First-principles data

We ran r2SCAN on YSc$_{2}$Ge in I$\bar{4}$ and found that its heat of formation is -0.5 eV per atom.

We ran r2SCAN+rVV10 on In5P3Te3 in Pmm2 and found that its heat of formation is -0.4 eV per atom.

We ran r2SCAN on LiV$_{2}$O$_{5}$ in Pm and found that its heat of formation is -2.5 eV per atom.

When antifluorite Be$_{2}$B is calculated with PBE, the heat of formation is 0.0 eV per atom. As measured, it has a formation enthalpy of -16.7 kcal/mol (298 K).

We ran r2SCAN on La$_{3}$Ag$_{4}$Si$_{4}$ in Immm and found that its heat of formation is -0.5 eV per atom.

When CsBiTiS$_{4}$ in P2$_{1}$ is calculated with r2SCAN+rVV10, the heat of formation is -1.2 eV per atom.

We ran r2SCAN on YSbTe in P4/nmm and found that its heat of formation is -1.3 eV per atom.

When Cs2SbCl6 in Fm-3m is calculated with r2SCAN+rVV10, the heat of formation is -1.7 eV per atom.

We ran r2SCAN on Sr$_{3}$Ca$_{3}$Cd$_{2}$ in P4/mmm and found that its heat of formation is -0.2 eV per atom.

When BaSrSnO$_{4}$ in I4mm is calculated with r2SCAN, the heat of formation is -2.6 eV per atom.

We ran HSE06 on TlFeCl$_{3}$F in Pm and found that its heat of formation is -1.5 eV per atom.

When Pa$_{2}$CdAs$_{4}$ in I$\bar{4}$2d is calculated with r2SCAN+rVV10, the heat of formation is -0.8 eV per atom.

We ran r2SCAN+D4 on CuGeI$_{3}$ in P3m1 and found that its heat of formation is -0.2 eV per atom.

When LaUSe$_{5}$ in Pmmn is calculated with r2SCAN, the heat of formation is -1.5 eV per atom.

When Rb2ZnSiS4 in I-4 is calculated with r2SCAN+rVV10, the heat of formation is -1.2 eV per atom.

We ran HSEsol on wolframite-type GaTaO$_{4}$ in P2/c and found that its heat of formation is -2.6 eV per atom.

We ran HSE06 on Ra$_{2}$BiTaO$_{6}$ in I4/mmm and found that its heat of formation is -2.5 eV per atom.

When Fe$_{2}$CoRh in P4/mmm is calculated with PBE, the heat of formation is 0.0 eV per atom.

We ran HSE06 on LiTi$_{2}$V$_{2}$O$_{6}$ in C2/m and found that its heat of formation is -2.8 eV per atom.

We ran r2SCAN on YHf2N2 in P-3m1 and found that its heat of formation is -1.5 eV per atom.

When K$_{2}$AgCoF$_{6}$ in C2/m is calculated with r2SCAN+U, the heat of formation is -2.4 eV per atom.

When Lu$_{3}$FeIr$_{5}$ in Imma is calculated with LDA, the heat of formation is -0.7 eV per atom.

We ran r2SCAN+rVV10 on Tl$_{3}$BiTe$_{3}$ in R3m and found that its heat of formation is -0.3 eV per atom.

When ScB$_{2}$C$_{2}$ in Pbam is calculated with PBE, the heat of formation is -0.5 eV per atom.